Computed values

NbCoCu4 [F-43m, #216] | r2SCAN meta-GGA | formation energy: 0.13 eV/atom
BaMg4Ga2Al [P4/mmm, #123] | HSE06 hybrid DFT | formation energy: -0.19 eV/atom
PtGaSi [P4/nmm, #129] | SevenNet-0 (machine-learned potential) (remark: doubtful: it relaxed to a cell whose proportions differ from the given one's by over 8%) | formation energy: -0.59 eV/atom
Sc4In2O [I4/mmm] | AM05 (remark: doubtful: it includes the strain energy of another functional's geometry) | formation energy: -1.17 eV/atom
LiCa2SbO [P4/mmm, #123] | r2SCAN meta-GGA | formation energy: -1.92 eV/atom
InSiS3 [P-31m, #162] | rVV10 | formation energy: -0.69 eV/atom
TaTiB4 [Pmmm, #47], 1 + 1 superlattice | PET-MAD-S 1.6 (machine-learned potential) | formation energy: -0.94 eV/atom
TaW5 [Cmmm, #65] | HSE06 hybrid DFT (remark: doubtful: it includes the strain energy of another functional's geometry) | formation energy: -0.08 eV/atom
MoSi5C6 [P3m1, #156] | rSCAN (remark: doubtful: it includes the strain energy of another functional's geometry) | formation energy: -0.13 eV/atom
TaVGe [I4/mmm, #139] | MACE-MPA-0 (machine-learned potential) | formation energy: -0.35 eV/atom
BaScAgS2Te [Cmcm] | DFT-LDA (remark: doubtful: it includes the strain energy of another functional's geometry) | formation energy: -1.41 eV/atom
Hf2SnS6 [P-3m1, #164] | GGA-PBEsol (remark: doubtful: it includes the strain energy of another functional's geometry) | formation energy: -1.24 eV/atom
WRh3 [P63/mmc] | TM | formation energy: -0.27 eV/atom
Ag2HgSiS4 [I-42m] | GGA-PBEsol | formation energy: -0.36 eV/atom
ZnNiO2 [Pmmm, #47] | N12 | formation energy: -0.97 eV/atom
BaAuInGe2 [I-4m2] | SCAN+rVV10 | formation energy: -0.54 eV/atom